| Crystal | Symmetry | Functional | net magnetization [μ_B/atom] |
|---|---|---|---|
| CsKCdO₂ | C2/c | DFT-r2SCAN | 0.00 |
| MgRhGe | P4/nmm | DFT-r2SCAN | 0.00 |